DFT results

Si₃₀C₁₀O₅₅H₃₀ supercell representing OSG (SiCOH) with 1 terminal methyl per 3 Si, reaction Si-CH3 + HF → Si-F + CH4 of one molecule with one Si-CH3 bond, at one 1.84 Å bond picked for a low transition state, with the attacked Si bonded to 3 O and 1 C, and the leaving C to 3 H and 1 Si at angles of 110°, 111° and 112° to the bond by r2SCAN+rVV10 (remark: this method missed its lab check on reaction energies; the glass is a bond-switching model) → change in Gibbs free energy for reaction plus byproduct release to the gas at 1 bar per gaseous species and 25 °C -1.64 eV, change in Gibbs free energy for reaction plus byproduct release to the gas at 1 bar per gaseous species and 400 °C -1.63 eV, change in Gibbs free energy for reaction plus byproduct release to the gas at 1 bar per gaseous species and 900 °C -1.57 eV
H-containing amorphous SiBCN (8 at.% H, simulated as Si₂₈B₂₄N₅₄C₈H₁₀), reaction B-C + H2 → B-H + H-C of one molecule with one B-C bond, at one 1.61 Å bond picked as typical, with the attacked B bonded to 2 N and 1 C, and the leaving C to 1 B and 3 Si at angles of 102°, 110° and 132° to the bond by r2SCAN+rVV10 (remark: this method missed its lab check on reaction energies; the glass is a bond-switching model; this glass's gap and easiest reactions may be those of defects) → free energy change of the reaction at 25 °C with every gaseous species at 1 bar 0.81 eV, free energy change of the reaction at 400 °C with every gaseous species at 1 bar 1.31 eV, free energy change of the reaction at 900 °C with every gaseous species at 1 bar 1.99 eV
amorphous Si₃₆O₇₅H₆ cell representing SiO₂ with one OH per six silicon atoms, reaction Si-OH + HF → Si-F + H2O of one molecule with one Si-OH bond, at one 1.61 Å bond picked as typical, with the attacked Si bonded to 4 O, and the leaving O to 1 H and 1 Si at an angle of 124° to the bond by r2SCAN+rVV10 (remark: this method missed its lab check on reaction energies; the glass is a bond-switching model) → change in Gibbs free energy for reaction plus byproduct release to the gas at 1 bar per gaseous species and 25 °C -0.31 eV, change in Gibbs free energy for reaction plus byproduct release to the gas at 1 bar per gaseous species and 400 °C -0.35 eV, change in Gibbs free energy for reaction plus byproduct release to the gas at 1 bar per gaseous species and 900 °C -0.38 eV
H-containing amorphous SiOCN (11 at.% H, simulated as Si₄₀O₄₀N₁₈C₁₀H₁₄), reaction Si-C + HF → Si-F + H-C of one molecule with one Si-C bond, at one 1.86 Å bond picked as typical, with the attacked Si bonded to 2 O, 1 N and 1 C, and the leaving C to 2 H and 2 Si at angles of 109°, 110° and 112° to the bond by r2SCAN+rVV10 (remark: this method missed its lab check on reaction energies; the glass is a bond-switching model) → free energy change of the reaction at 25 °C with every gaseous species at 1 bar -0.19 eV, free energy change of the reaction at 400 °C with every gaseous species at 1 bar 0.39 eV, free energy change of the reaction at 900 °C with every gaseous species at 1 bar 1.14 eV
Zr₂Al₂O₇ (amorphous), reaction Al-O + H2O → Al-OH + H-O of one molecule with one Al-O bond, at one 1.81 Å bond picked as typical, with the attacked Al bonded to 5 O, and the leaving O to 1 Al and 2 Zr at angles of 112° and 133° to the bond by r2SCAN+rVV10 (remark: this method missed its lab check on reaction energies; a learned potential made the glass; other bonds change too; the search is unsure in glasses with a metal; the attacked bond doesn't fully break) → free energy change of the reaction at 25 °C with every gaseous species at 1 bar 1.27 eV, free energy change of the reaction at 400 °C with every gaseous species at 1 bar 1.95 eV, free energy change of the reaction at 900 °C with every gaseous species at 1 bar 2.83 eV
Y₂O₃ (amorphous), reaction Y-O + HF → Y-F + H-O of one molecule with one Y-O bond, at one 2.18 Å bond picked for a low product, with the attacked Y bonded to 6 O, and the leaving O to 3 Y at angles of 98° and 110° to the bond by r2SCAN+rVV10 (remark: this method missed its lab check on reaction energies; a learned potential made the glass; other bonds change too; the search is unsure in glasses with a metal; the molecule falls apart with no barrier; the attacked bond doesn't fully break) → free energy change of the reaction at 25 °C with every gaseous species at 1 bar -2.04 eV, free energy change of the reaction at 400 °C with every gaseous species at 1 bar -1.47 eV, free energy change of the reaction at 900 °C with every gaseous species at 1 bar -0.73 eV
hydrogenated amorphous silicon carbonitride (SiCN:H) with 39% H (modelled as Si36N22C28H54), reaction Si-H + HCl → Si-Cl + H2 of one molecule with one Si-H bond, at one 1.5 Å bond picked as typical, with the attacked Si bonded to 1 H, 1 N and 2 C, and the leaving H to 1 Si by r2SCAN+rVV10 (remark: this method missed its lab check on reaction energies; the glass is a bond-switching model) → change in Gibbs free energy for reaction plus byproduct release to the gas at 1 bar per gaseous species and 25 °C -1.04 eV, change in Gibbs free energy for reaction plus byproduct release to the gas at 1 bar per gaseous species and 400 °C -0.95 eV, change in Gibbs free energy for reaction plus byproduct release to the gas at 1 bar per gaseous species and 900 °C -0.87 eV
compacted amorphous SiO₂, reaction Si-O + H2O → Si-OH + H-O of one molecule with one Si-O bond, at one 1.61 Å bond picked as typical, with the attacked Si bonded to 4 O, and the leaving O to 2 Si at an angle of 143° to the bond by r2SCAN+rVV10 (remark: this method missed its lab check on reaction energies; the glass is a bond-switching model) → free energy change of the reaction at 25 °C with every gaseous species at 1 bar 1.46 eV, free energy change of the reaction at 400 °C with every gaseous species at 1 bar 2.06 eV, free energy change of the reaction at 900 °C with every gaseous species at 1 bar 2.81 eV
Si₄O₅N₂ (amorphous), reaction Si-O + HF → Si-F + H-O of one molecule with one Si-O bond, at one 1.64 Å bond picked for a low transition state, with the attacked Si bonded to 3 O and 1 N, and the leaving O to 2 Si at an angle of 125° to the bond by r2SCAN+rVV10 (remark: this method missed its lab check on reaction energies; a learned potential made the glass; the attacked bond doesn't fully break) → free energy change of the reaction at 25 °C with every gaseous species at 1 bar 0.02 eV, free energy change of the reaction at 400 °C with every gaseous species at 1 bar 0.60 eV, free energy change of the reaction at 900 °C with every gaseous species at 1 bar 1.34 eV
amorphous Si₄₀C₄₄H₆₀ (SiC:H, [H] = 42 at.%), reaction Si-CH3 + H2 → Si-H + CH4 of one molecule with one Si-CH3 bond, at one 1.89 Å bond picked for a low transition state, with the attacked Si bonded to 3 C and 1 Si, and the leaving C to 3 H and 1 Si at angles of 107°, 107° and 119° to the bond by r2SCAN+rVV10 (remark: this method missed its lab check on reaction energies; the glass is a bond-switching model) → change in Gibbs free energy for reaction plus byproduct release to the gas at 1 bar per gaseous species and 25 °C -0.35 eV, change in Gibbs free energy for reaction plus byproduct release to the gas at 1 bar per gaseous species and 400 °C -0.42 eV, change in Gibbs free energy for reaction plus byproduct release to the gas at 1 bar per gaseous species and 900 °C -0.46 eV
FSG dielectric (SiOF) with [F] = 7 at.% (Si₃₆F₈O₆₈), reaction Si-F + HF → Si-F + HF of one molecule with one Si-F bond, at one 1.58 Å bond picked as typical, with the attacked Si bonded to F at 1.58, O at 1.60, O at 1.61 and O at 1.61 Å, and the leaving F to 1 Si by r2SCAN+rVV10 (remark: this method missed its lab check on reaction energies; the glass is a bond-switching model; an exchange, so it measures only a rearrangement of the glass) → change in Gibbs free energy for reaction plus byproduct release to the gas at 1 bar per gaseous species and 25 °C 0.00 eV, change in Gibbs free energy for reaction plus byproduct release to the gas at 1 bar per gaseous species and 400 °C 0.00 eV, change in Gibbs free energy for reaction plus byproduct release to the gas at 1 bar per gaseous species and 900 °C 0.00 eV
Al₂O₃ (amorphous), reaction Al-O + H2 → Al-H + H-O of one molecule with one Al-O bond, at one 1.78 Å bond picked as typical, with the attacked Al bonded to 5 O, and the leaving O to 3 Al at angles of 129° and 136° to the bond by r2SCAN+rVV10 (remark: this method missed its lab check on reaction energies; a learned potential made the glass; other bonds change too; the search is unsure in glasses with a metal; the attacked bond doesn't fully break) → free energy change of the reaction at 25 °C with every gaseous species at 1 bar 2.37 eV, free energy change of the reaction at 400 °C with every gaseous species at 1 bar 2.89 eV, free energy change of the reaction at 900 °C with every gaseous species at 1 bar 3.61 eV